{"formula": "Ca4PSbO", "sg": "I4mm", "xc": "PBEsol", "remark": "doubtful", "static relative permittivity": 24.0}
{"formula": "Li4SeS", "sg": "P4/mmm", "xc": "PBE", "static relative permittivity": 8.1}
{"formula": "Ag3NbS4", "sg": "P-43m", "xc": "PBEsol", "static relative permittivity": 5.6}
{"formula": "BaSrCl4", "sg": "P4/mmm", "xc": "PBEsol", "static relative permittivity": 7.8}
{"formula": "Zn3CdTe4", "sg": "P-43m", "xc": "PBEsol", "remark": "doubtful", "static relative permittivity": 11.8}
{"formula": "Ba3SrF8", "sg": "Pm-3m", "xc": "PBEsol", "static relative permittivity": 8.2}
{"formula": "Ti2SiO6", "sg": "C2", "xc": "PBEsol", "static relative permittivity": 6.7}
{"formula": "LaBr2Cl", "sg": "Pm", "xc": "r2SCAN+D3(BJ)", "static relative permittivity": 9.3}
{"formula": "caesium silver indium chloride double perovskite", "xc": "PBEsol", "remark": "doubtful", "static relative permittivity": 9.9}
{"formula": "Ga4ScAlN6", "sg": "Cm", "xc": "r2SCAN+D3(BJ)", "static relative permittivity": 10.2}
{"formula": "MgZn3F8", "sg": "Immm", "xc": "PBEsol", "static relative permittivity": 7.4}
{"formula": "BaLi2GeSe4", "sg": "I-42m", "xc": "PBEsol", "remark": "doubtful", "static relative permittivity": 10.0}
{"formula": "β-H2CdO2", "xc": "PBE+D3(BJ)", "static relative permittivity": 7.9}
{"formula": "ZnSiN2", "sg": "P3m1", "xc": "PBEsol", "remark": "doubtful", "static relative permittivity": 10.6}
{"formula": "trisodium antimonate", "sg": "P2/c", "xc": "PBE", "static relative permittivity": 12.0}
{"formula": "Al2B3N5", "sg": "Imm2", "xc": "PBEsol", "static relative permittivity": 9.3}
{"formula": "InGaO3", "sg": "R3c", "xc": "PBEsol", "static relative permittivity": 14.9}
{"formula": "Mg2SnSiO6", "sg": "R3", "xc": "PBE", "static relative permittivity": 11.2}
{"formula": "SnGe2N4", "sg": "P21/m", "xc": "PBEsol", "remark": "doubtful", "static relative permittivity": 13.1}
{"formula": "RbNaLi2O2", "sg": "Pmn21", "xc": "PBEsol", "static relative permittivity": 8.4}
{"formula": "KB3H3", "sg": "Fm-3m", "xc": "PBEsol", "static relative permittivity": 5.2}
{"formula": "CdMg3SeS3", "sg": "Pmm2", "xc": "PBEsol", "static relative permittivity": 7.5}
{"formula": "YScInN3", "sg": "Imm2", "xc": "PBE", "static relative permittivity": 62.3}
{"formula": "La2BiAlO6", "sg": "R-3", "xc": "PBE", "static relative permittivity": 36.9}
{"formula": "Al3GaP3As", "sg": "Cm", "xc": "PBEsol", "static relative permittivity": 11.4}
{"formula": "InGaAl4P6", "sg": "P3m1", "xc": "PBEsol", "static relative permittivity": 11.4}
{"formula": "MgZnSe2", "sg": "P3m1", "xc": "PBEsol", "static relative permittivity": 8.8}
{"formula": "Li2TaNbO6", "sg": "R3", "xc": "PBEsol", "static relative permittivity": 40.9}
{"formula": "Al4PAs3", "sg": "Cm", "xc": "PBE", "static relative permittivity": 11.3}
{"formula": "KNa2SbS4", "sg": "I-42m", "xc": "r2SCAN", "static relative permittivity": 10.4}
{"formula": "SnGeS2Se2", "sg": "C2", "xc": "PBEsol", "static relative permittivity": 11.0}
{"formula": "Ga2AlP3", "sg": "I-4m2", "xc": "r2SCAN", "static relative permittivity": 10.7}